First-principles data

Q: What does r2SCAN give for N on O's site near the interface of amorphous Al2O3 on amorphous InGaZnO4 (6.6 Å into the amorphous InGaZnO4 from interface 2) (remark: one site in one model; a metastable level in HSE06; the glass itself may hold the carrier; includes a wider rearrangement of the stack; an unsure charge correction; the same calculation in HSE06 missed its lab check)?
A: The thermodynamic charge-state transition energy (+5/+4) measured from the valence band top of amorphous InGaZnO<sub>4</sub> is 1.14 eV.

Q: What does HISS give for O-site C near the a-SiO<sub>2</sub>/a-InGaZnO<sub>4</sub> interface (5.4 Å into the a-InGaZnO<sub>4</sub> from interface 1) (remark: one site in one model; a metastable level in HSE06; includes a wider rearrangement of the stack; an unsure charge correction; the same calculation in HSE06 missed its lab check)?
A: The thermodynamic charge-state transition energy (+3/+2) measured from the valence band top of amorphous InGaZnO<sub>4</sub> is 2.49 eV.

Q: What does HISS give for near-interface C_O plus H in an a-HfO<sub>2</sub>/a-InGaZnO<sub>4</sub> stack (3.7 Å into the a-InGaZnO<sub>4</sub> from interface 2) (remark: one site in one model; a metastable level in HSE06; includes a wider rearrangement of the stack; the same calculation in HSE06 missed its lab check)?
A: The thermodynamic charge-state transition energy (+4/+3) measured from the valence band top of amorphous InGaZnO<sub>4</sub> is 2.15 eV.